scalar-relativistic PBE0 gives a free pair of neutral lithium and tantalum atoms (lowest state found, E(AB) − E(A) − E(B)) (remark: not checked against measurements; lacks spin-orbit coupling, which matters here) a potential energy of interaction with the atoms 1.3 Å apart of 8.103 eV, a potential energy of interaction with the atoms 1.4 Å apart of 5.560 eV, a potential energy of interaction with the atoms 1.5 Å apart of 3.973 eV, a potential energy of interaction with the atoms 1.6 Å apart of 2.949 eV, a potential energy of interaction with the atoms 1.8 Å apart of 1.076 eV and a potential energy of interaction with the atoms 2 Å apart of -0.082 eV.
r²SCAN-D4//ωB97X-D3(BJ) gives the gas-phase dissociative electron attachment e⁻ + Sn(OtBu)3 → Sn(OtBu)2⁻ + OtBu (remark: not checked against measurements) a reaction threshold energy from thermochemistry at 0 K of 0.73 eV.
rev-vdW-DF2//r²SCAN+rVV10 gives trimethyl(pyrrolidino)silane adsorbed on amorphous SiO2 with 4.1 OH per nm² (coverage 0.69 per nm², reacted: SiC7H18N (with H from the surface, unbound)) (remark: the same calculation in r2SCAN+rVV10 missed its lab check; one small patch, and a learned potential made the glass; the surface is metastable, as it has a lower form; other products may be lower) a reaction energy for chemisorption from the gas, with reaction at the surface (negative = exothermic) of -1.20 eV.
harmonic transition-state theory on RPBE//rev-vdW-DF2 gives the elementary step AlH2Cl* + * → AlH2* + Cl* on Al3Ti(110) with Al termination a log10(k_1/s⁻¹), forward step, T = 200 °C of 8.9, a log10(k_1/s⁻¹), forward step, T = 300 °C of 9.6, a log10(k_1/s⁻¹), forward step, T = 400 °C of 10.1, a base-10 logarithm of the per-site reverse rate constant in s⁻¹ at 300 °C and unit coverages of 12.0 and a log10 γ at 300 °C, γ = reaction probability per gas-surface collision of 0.0.
PBE0-D3(BJ) predicts that gaseous VI has a molecular dipole moment of 4.92 D, a highest occupied molecular orbital (HOMO) energy of -5.66 eV, a calculated ε_LUMO − ε_HOMO of 3.11 eV, a zero point energy of 1.5 kJ/mol, an entropy at 298 K and standard pressure of 273 J/(mol K) and a harmonic vibrational frequency of the most intense IR band of 253 cm^-1.
ωB97M(2) with measured sublimation enthalpies gives the reaction Ru(acac)2(CO)2(g) + 3 N2H4(g) → Ru(s) + 6 HCN(g) + 6 CO(g) + 10 H2(g) (acac: acetylacetonate) (remark: the same calculation in ωB97M-V missed its lab check) a change in enthalpy on reaction, ΔH, at 298 K of 10.38 eV.
DFT (r2SCAN) gives a Zn atom (bonded to 5 O; to 6 O without the defect; 2.48 Å from the defect) at interstitial H (charge -1; as H on metal; nearest metals In at 1.9 Å, Zn at 1.9 Å, Zn at 2.5 Å, In at 3.2 Å and In at 3.3 Å) in InGaZnO4 quenched into the amorphous state at 3 K ps⁻¹ (remark: not checked against measurements; a learned potential made the glass; usually not the lowest form at this charge; includes a lasting rearrangement of the glass; without the cell's charged background, about 0.2 eV higher per unit of positive charge; with the core hole its sign may differ) a Zn 1s binding energy shift without final-state effects, relative to the Zn average in the defect-free film of 0.38 eV and an initial-state contribution to the Zn 1s binding energy shift, referenced to the same atom with no defect present of 0.52 eV.
TASK on r²SCAN+rVV10 geometries predicts that the Pt(111)/w-Al0.67Sc0.33N(0001)/Pt(111) capacitor in short circuit (8 cation planes thick, ordered alloy with zigzag chains of the rarer cation, fcc Pt strained to fit the film, single domain, with 1 N added for each outermost cation at its top interface, at the bottom electrode) (remark: the same calculation in r2SCAN+rVV10 missed its lab check; an interface reacted; includes any change in the interface's bonding) has a change in electron Schottky barrier height on polarization reversal (P away from minus toward the electrode) of -0.39 eV.
HSE06 + one-dimensional multiphonon theory gives Sc on Ga's site next to a vacancy of N in wurtzite GaN (P63mc) (net spin 0 μB at charge +1 and 1 μB at charge 0) (remark: other routes probably dominate; such values missed their lab check badly, and real capture can be far faster) an electron capture cross-section σ_n at 300 K via direct multiphonon emission, defect charge q = +1 before capture of 2.3e-16 cm², an electron capture cross-section σ_n at 150 K via direct multiphonon emission, defect charge q = +1 before capture of 5.4e-16 cm², an electron capture cross-section σ_n at 450 K via direct multiphonon emission, defect charge q = +1 before capture of 1.4e-16 cm², a C_n (300 K, direct multiphonon capture, defect charge q = +1 before capture) of 6e-09 cm³/s and an activation energy of the electron capture cross-section near 300 K, charge state +1 of -0.03 eV.
r²SCAN+rVV10 gives Sc-doped antipolar orthorhombic Pbca Hf0.5Zr0.5O2 with 6.25% Sc on the cation sites and 1.56% charge-compensating O vacancies on the O sites (coherent with the (001) plane of the polar phase at 0% biaxial strain, in its own most stable orientation, one SQS supercell (Hf15Zr15Sc2O63)) (remark: not checked against measurements) a shortest pseudocubic lattice parameter of 5.022 Å, a pseudocubic lattice parameter b_pc, with a_pc ≤ b_pc ≤ c_pc of 5.040 Å and a longest edge of the pseudocubic cell of 5.241 Å.
r²SCAN-D4//ωB97X-D3(BJ) predicts that the gas-phase dissociative electron attachment e⁻ + HfCl(NMe2)3 → Hf(NMe2)3⁻ + Cl (remark: not checked against measurements) has a reaction threshold energy from thermochemistry at 0 K of 5.56 eV.
DFT (LDA) predicts that Sr-doped polar orthorhombic ZrO2 (Pca2₁) with Sr on 3.12% of cation sites and charge-compensating vacancies on 1.56% of O sites (biaxially strained (+2%) (001) film, single Zr31SrO63 SQS, coherent polarization reversal, O-crossing path through Pbcm (cation planes traversed)) (remark: the same calculation in r2SCAN+rVV10 missed its lab check; real films switch at far lower fields) has an intrinsic coercive field from the maximum slope of the switching path, forward of 14.4 MV/cm and an intrinsic coercive field for backward switching, from the steepest slope of the energy path of 14.3 MV/cm.
PBE0-D3(BJ)//ωB97X-D3(BJ) predicts that dissociative electron ionisation of an isolated RhCl(CO)2 molecule into RhCl(CO)⁺, neutral CO and 2 outgoing electrons (remark: not checked against measurements) has a reaction threshold energy from thermochemistry at 0 K of 11.12 eV.
DFT-PBEsol gives monoclinic (P21/c) Hf0.5Zr0.5O2 with Fe on 18.8% of the cation sites and compensating vacancies on 4.69% of the O sites (stress-free, one quasi-random Hf13Zr13Fe6O61 cell) (remark: the gap is narrow, which makes responses unsure; an electronic state is unsure) a mean static dielectric constant at fixed strain of 20.4, a smallest principal value of ε_r^S (static) of 17.5, a middle principal static relative permittivity at fixed strain of 21.5 and a maximum principal value of the clamped static dielectric tensor (constant strain) of 22.2.
HISS gives a single N-for-O substitution in an amorphous oxide with cation composition In:Ga:Zn = 2:1:1 (at an O position whose bonds measured 1.83 and 1.84 Å to Ga and 2.03 Å to Zn before the defect was introduced) (remark: a learned potential made the glass; not checked against measurements, and a related check on crystals missed; a single hole may be bound too weakly; one site in one model) an effective U parameter (correlation energy) of -0.04 eV.
B2GP-PLYP-D3(BJ)//ωB97X-D3(BJ) predicts that the gas-phase dissociative electron attachment e⁻ + AlH3(OMe2) → AlH3⁻ + Me2O (remark: not checked against measurements) has a reaction threshold energy from thermochemistry at 0 K of 0.70 eV.
PBE0-D3(BJ) gives the gas-phase reaction SnH(NMe2)3 → SnH(NMe2)2 + NMe2 a Sn-N bond distance to the departing ligand in the reactant complex of 2.024 Å, a cumulative Wiberg-Mayer bond order of the leaving ligand to the remaining fragment of 0.79, a relaxed force constant (1/compliance constant) of the scissile bond of 258 N/m, a q_Bader(leaving ligand) in the reactant of -0.55 e and a D_e to unrelaxed fragments of 259 kJ/mol.
r²SCAN + spin-orbit coupling predicts that Ti2GaN MAX phase (DFT-r2SCAN optimised crystal structure) has a ballistic-limit conductance per cross-sectional area, current crossing the (0001) plane of 0.466 ×10¹⁵ S/m², a ballistic-limit conductance per cross-sectional area, current crossing the (10-10) plane of 0.450 ×10¹⁵ S/m², a ballistic-limit conductance per cross-sectional area, current crossing the (11-20) plane of 0.446 ×10¹⁵ S/m² and a ballistic-limit conductance per cross-sectional area, current crossing the (10-11) plane of 0.467 ×10¹⁵ S/m².
hybrid DFT (HSE06) predicts that Be on Al's site in CuAu-ordered GaAlAs2 (P-4m2) (an ordered alloy) (remark: not checked against measurements) has a most positive stable charge state of 0.00 e and a lower limit of the stable charge states of -1 e.
RPBE on rescaled r²SCAN geometries predicts that a freestanding NW (wire axis ∥ [100], D = 0.98 nm) of tantalum phosphide (I41md) (16 atoms per unit cell, composition Ta8P8) (remark: this method missed its lab check on elements' work functions) has a work function of 4.27 eV.
PBEsol with spin-orbit coupling gives an α-In2Se3-type monolayer of Ga2S3 in its polar form (the polar form is taken with its fourfold metal below and sixfold above, doped by two symmetric gates, carriers at 300 K, atoms held fixed, steps are vacuum above minus below, each extrapolated to the plane midway between the outermost atoms) (remark: not checked against measurements) an electrostatic potential difference across the stack at a hole concentration of 10×10¹³ cm⁻² of -1223.6 mV, an electrostatic potential difference across the stack at a hole concentration of 3×10¹³ cm⁻² of -1404.0 mV, an electrostatic potential difference across the stack at a hole concentration of 1×10¹³ cm⁻² of -1453.4 mV, an electrostatic potential step Δφ in the undoped limit of -1477.7 mV, an electrostatic potential jump at a sheet electron density of 1×10¹³ cm⁻² of -1471.8 mV and an electrostatic potential jump at a sheet electron density of 3×10¹³ cm⁻² of -1461.8 mV.
r²SCAN+rVV10 gives the reaction O-H* + Hf(NMe2)4 → O-Hf(NMe2)3* + HNMe2 (Hf(NMe2)4 = tetrakis(dimethylamido)hafnium) at a full inhibitor layer of acetylacetone (enol) (bound by Hacac + OH* → C5H7O2* + H2O; 3.6 per nm²) on amorphous Al2O3 with 7.2 OH per nm² (1.11 nm² cell) (remark: not checked against measurements; one patch of a glass that a learned potential made; the slab has a lower form) an E(separated products) − E(separated reactants) of 0.21 eV.
r²SCAN+rVV10 predicts that Al-doped polar orthorhombic HfO2 (Pca2₁) with Al on 6.25% of cation sites and charge-compensating vacancies on 1.56% of O sites (single-domain (001) epitaxial film at -1% in-plane biaxial strain, single Hf30Al2O63 SQS, 1 ∥ long axis, 3 ∥ polarization defined relative to the fluorite phase) has an electronic (clamped-ion) part of the piezoelectric coefficient e33 of 0.58 C/m2, an internal-strain contribution to the piezoelectric constant e33 of -1.59 C/m2 and a C33 (clamped-ion) of 472 GPa.
DFT (r2SCAN) predicts that interstitial O in rutile MgF2 (P42/mnm) (remark: the guest may have taken a host atom's site) has a Bader charge of the O atom in charge state -2 of -1.67 e.
CCSD(T)//ωB97X-D3(BJ) predicts that the gas-phase ion-pair formation e⁻ + Te(vinyl) → Te⁻ + C2H3⁺ + e⁻ (remark: not checked against measurements) has a reaction threshold energy from thermochemistry at 0 K of 9.35 eV.
HSE06-D3(BJ)//r²SCAN+rVV10 predicts that the reaction H* + H* → H2(g) (recombinative desorption) at neighbouring atoms of two dimers in one row (Si-H and Ge-H) on H-terminated Si0.5Ge0.5(001)-(2×1) at the in-plane lattice parameter of Si (−2.0% strain) (slab model with a 2.36 nm² lateral cell) (remark: not checked against measurements; one random arrangement of the alloy) has a reaction energy to the separated products of 2.11 eV, an energy change of reaction up to the adsorbed products of 2.02 eV and a product desorption energy of 0.09 eV.
HSE06 ΔSCF on r²SCAN+rVV10 geometries gives an O atom (bonded to C, and to Hf of the surface) of intact adsorbed HCOOH on hydroxylated monoclinic HfO2(-111), with 2.3 terminal OH and 2.3 bridging OH per nm² (coverage 0.76 per nm²) (remark: its lab check passed, but had no case like this; at best metastable, as a reacted form is lower) an O 1s binding energy (referenced to the vacuum level of the adsorbate-free surface, calibrated to one measured line) of 537.85 eV and an O 1s binding energy shift relative to the substrate peak of 2.66 eV.
HSE06 ΔSCF on r²SCAN+rVV10 geometries predicts that a P atom (bonded to 3 H, and to Si of the surface) of intact adsorbed PH3 on bare Si(100) p(2×2) surface with tilted dimers (surface coverage 0.85 nm⁻²) (remark: its lab check passed, but had no case like this) has a P 2p3/2 binding energy (referenced to the vacuum level of the adsorbate-free surface, calibrated to one measured line) of 137.02 eV.
CCSD(T)//ωB97X-D3(BJ) gives the gas-phase dissociative electron attachment e⁻ + iPrCpH → C5H5⁻ (SMILES [C]1=CC=CC1) + iPr (parent molecule: 1-isopropylcyclopentadiene) (remark: not checked against measurements) a reaction threshold energy from thermochemistry at 0 K of 3.24 eV.
r²SCAN+rVV10//rev-vdW-DF2 gives MoO2I adsorbed on the Mo(110) surface (remark: the same calculation in rev-vdW-DF2 missed its lab check; a bond is so stretched that an adsorbate may be little more than its pieces; some starts fell apart, so it may be short-lived) an adsorption energy (negative values indicate binding) of -6.76 eV and a formation energy taking Mo(s), HI(g), H2O(g) and H2(g) as the reference states of -4.86 eV.
r²SCAN+rVV10 with PBEsol's Born charges and ε∞ gives TiO2:Zr (rutile, 1 Zr_Ti in 8 f.u.) ((101) film coherently strained to RuO2, space group P-1, ideal rutile axes, single domain, T = 0 K, constant strain) (remark: this method missed its lab check; a very soft mode makes the permittivity uncertain normal to the film; functionals disagree on whether it's polar; for one orientation of the dopants; undoped rutile TiO2 comes out much too soft) a smallest principal static dielectric constant ε_s,min of 122, a middle eigenvalue of the static dielectric tensor of 139 and a maximum principal static relative permittivity of 417.
r²SCAN+rVV10 predicts that wurtzite Al0.75Sc0.25N with Y on 8.33% of the cation sites ((0001) film at -2% biaxial strain, one quasi-random Al32Sc12Y4N48 cell, uniform polarization reversal through the layered hexagonal structure) (remark: not checked against measurements) has a polarization switching barrier of 419.7 meV per formula unit and a ΔE(reversed − initial), same dopant site occupancy of 15.0 meV per formula unit.